Calculated properties

Calculations on the reaction Ru(EtCp)* + H2 → RuH(EtCp)* + H* (with that H on an atom that held the fragment) on amorphous Al$_{2}$O$_{3}$ with adsorbed O-Ru(EtCp)* (OH density 7.2 per nm²) from the reaction of Ru(EtCp)(dmpd) with O-H* that releases dimethylpentadiene (Hdmpd) (1.11 nm² cell, gas at 10 Pa) with transition-state theory on optB88-vdW//r²SCAN+rVV10 (remark: not checked against measurements; a bond of the adsorbed molecule is much longer than in the gas; one patch of a glass that a learned potential made; the slab has a lower form) yield an activation energy for reaction out of the adsorbed state from the Arrhenius equation at 250 °C of 0.77 eV, a log10 of the first-order rate constant for reaction of the adsorbed species, in s⁻¹, at 250 °C of 5.7 and a log10 of the forward rate per site in s⁻¹ at 250 °C, ignoring the reverse reaction of -4.7.
With r²SCAN+rVV10, we obtain for the reaction Si3H8 → SiH(SiH3)2* + H* on OH-terminated amorphous HfO$_{2}$ (6.7 OH nm⁻²) (1.19 nm² cell) (remark: this method missed its lab check on barriers; one patch of a glass that a learned potential made) a transition-state energy relative to the adsorbed state of 1.08 eV and an E$_{TS}$ − E(separated reactants) of 0.31 eV.
With optB88-vdW//r²SCAN+rVV10, we obtain for the reaction WF6 → WF5* + F* at a full inhibitor layer of aniline (bound by aniline → C6H6N* + ½ H2; 2.7 per nm²), less one molecule per cell, on bare W(110) (1.48 nm² cell) (remark: not checked against measurements) an E$_{TS}$ − E(separated reactants) of -2.91 eV, a transition-state energy relative to the adsorbed state of 0.13 eV, a transition-state destabilization by the inhibitor (positive if raised), inhibited minus uninhibited surface at their respective best sites of -1.26 eV and a ΔE, separated reactants → adsorbed products of -3.04 eV.
Calculations on the reaction O-H* + MoO2Cl2 → O-MoO2Cl* + HCl at a full inhibitor layer of 3-hexyne (bound by hexyne + H* → C6H11*; 2.8 per nm²) on OH-covered wurtzite CoO(0001) (5.7 bridging OH/nm²) as a model for the native oxide on Co (1.40 nm² cell, gas at 10 Pa) with transition-state theory on optB88-vdW//r²SCAN+rVV10 (remark: not checked against measurements; a higher saddle may lie on the way; an unconfirmed saddle; the separated products may be too high; this method nearly closes the oxide's gap; with estimated vibrations) yield a log10 of net reaction events per site per second at 250 °C, disregarding competing reactions of -7.2, a log10 of net reaction events per site per second at 400 °C, disregarding competing reactions of -5.7 and a log10 of net reaction events per site per second at 550 °C, disregarding competing reactions of -4.8.
With transition-state theory on ωB97M-V//r²SCAN+rVV10, we obtain for H2 adsorbed on methylated amorphous SiO2 (a model of SiOCH), with 2.8 Si-CH3 and 1.4 OH per nm², carrying the product of O-H* + CoCp2 → O-Co(C5H5)* + CpH (1.45 nm² cell, gas at 10 Pa) (remark: not checked against measurements; one patch of a glass that a learned potential made; the precursor's own reaction is doubtful; the slab may have a lower form) a log10(equilibrium coverage) of the molecularly adsorbed species at 250 °C, as a fraction of sites and with reactions neglected of -13.7.
Calculations on H2O adsorbed on a full inhibitor layer of acetylacetone (enol) (bound by Hacac + OH* → C5H7O2* + H2O; 2.5 per nm²) on native-oxide model for ruthenium consisting of a disordered RuO$_{2}$ layer on Ru(0001) with 3.8 OH per square nanometre (1.57 nm² cell, gas at 10 Pa) with transition-state theory on optB88-vdW//r²SCAN+rVV10 (remark: r2SCAN+rVV10 missed its lab check on layers' densities and losses; its electronic state is in doubt; one patch of a glass that a learned potential made) yield a log10(equilibrium coverage) of the molecularly adsorbed species at 250 °C, as a fraction of sites and with reactions neglected of -3.1.
Calculations on the reaction C8H18O3P* → C8H17* + HO3P* at a full inhibitor layer of octylphosphonic acid (bound by OctPO3H2 → PC8H18O3* + ½ H2; 5.7 per nm²) on clean ruthenium (0001) surface (1.57 nm² cell) with transition-state theory on rev-vdW-DF2//r²SCAN+rVV10 (remark: r2SCAN+rVV10 missed its lab check on layers' densities and losses; a product that is written as adsorbed lies loose; faster ways of decomposing weren't searched; the product can fall back, so it assumes a further step that takes 1 s; the products may lie far above their lowest places; with estimated vibrations) yield a log10 of net reaction events per site per second at 150 °C, disregarding competing reactions of -20.8, a log10 of net reaction events per site per second at 250 °C, disregarding competing reactions of -14.3, a log10 of net reaction events per site per second at 350 °C, disregarding competing reactions of -11.0 and a log10 of net reaction events per site per second at 450 °C, disregarding competing reactions of -9.4.
Calculations on the reaction O-[C3H9Si]* + Hf(NMe2)4 → O-Hf(NMe2)3* + [C3H9Si]NMe2 (Hf(NMe2)4 = tetrakis(dimethylamido)hafnium) at a full inhibitor layer of (dimethylamino)trimethylsilane (bound by SiMe3(NMe2) + H* → SiC3H9* + C2H7N; 2.3 per nm²) on rutile SnO$_{2}$(110) terminated by 4.7 terminal and 4.7 bridging OH groups per nm² (1.29 nm² cell, gas at 10 Pa) with transition-state theory on HSE06-D3(BJ)//r²SCAN+rVV10 (remark: not checked against measurements; a higher saddle may lie on the way; an unconfirmed saddle; may be too low, as electrons probably enter the slab's coarsely sampled conduction band; other bonds change too; sensitive to the slab's thickness; the true top may be higher; with estimated vibrations) yield an activation energy for reaction out of the adsorbed state from the Arrhenius equation at 250 °C of 1.97 eV, a log10 of the first-order rate constant for reaction of the adsorbed species, in s⁻¹, at 250 °C of -9.0 and a log10 of the probability of reaction per gas-surface collision at 250 °C of -23.3.
Calculations on the reaction HfCl4 → HfCl4* (between the inhibitors) at a full inhibitor layer of phenylphosphonic acid (bound by PhPO3H2 → PC6H6O3* + ½ H2; 4.7 per nm²), less one molecule per cell, on clean copper (111) surface (1.48 nm² cell) with r²SCAN+rVV10 (remark: not checked against measurements; the inhibitors move aside, over an unknown barrier; the top may be a constrained point on the way into the layer) yield an E$_{TS}$ − E(separated reactants) of -0.31 eV and a transition-state energy relative to the adsorbed state of 0.31 eV.
Calculations on the reaction Ru(chd)(CO)2* + H2 → RuH(CO)2(chd·H)* on amorphous MoO3 with 4.1 OH per nm² (a model of molybdenum's native oxide), carrying the product of Ru(chd)(CO)3 → Ru(chd)(CO)2* + CO (1.46 nm² cell) with HSE06-D3(BJ)//r²SCAN+rVV10 (remark: not checked against measurements; its electronic state is in doubt; one patch of a glass that a learned potential made; the precursor's own reaction is doubtful) yield a transition-state energy relative to the adsorbed state of 0.38 eV, an E$_{TS}$ − E(separated reactants) of 0.28 eV and a ΔE, separated reactants → adsorbed products of -0.43 eV.
Calculations on the reaction [C4H9O3P]H* + MoCl5 → [C4H9O3P]MoCl4* + HCl at a full inhibitor layer of butylphosphonic acid (bound by BuPO3H2 → PC4H10O3* + ½ H2; 5.2 per nm²), less one molecule per cell, on bare cubic TaN(100), distorted (1.54 nm² cell) with rev-vdW-DF2//r²SCAN+rVV10 (remark: not checked against measurements; a structure isn't fully relaxed; from a constrained structure, not a true saddle; the adsorbed precursor is ionized, so this holds only at about one per cell; the ideal slab's distortion is peculiar to this cell; the reference layer relaxed to a lower form; the true top may be higher) yield a transition-state energy relative to the adsorbed state of 2.63 eV.
Calculations on the reaction MoO2Cl2 → MoO2Cl* + Cl* at a full inhibitor layer of butanoic acid (bound by nPrCOOH → C4H7O2* + ½ H2; 5.6 per nm²) on bare TiN(100) (1.78 nm² cell, gas at 10 Pa) with transition-state theory on r²SCAN+rVV10 (remark: not checked against measurements; from a constrained structure, not a true saddle; its electronic state is in doubt; with estimated vibrations) yield a log10 of the probability of reaction per gas-surface collision at 400 °C of -24.5.